orthorhombic (Pca2_1) Hf0.5Zr0.5O2(001) ferroelectric capacitor with Mo(110) electrodes at zero bias, 8 cation planes thick, ordered alloy, bcc Mo strained to fit the film, abrupt single-domain model, polarization counted from cubic fluorite, with Nb in place of the metal of the electrode's first plane at its top interface, at the bottom electrode | LDA on r2SCAN+rVV10 geometries (remark: the same calculation in r2SCAN+rVV10 missed its lab check; includes any change in the interface's bonding) | change in the electron barrier on polarization switching (pointing away from the electrode minus toward it): -0.08 eV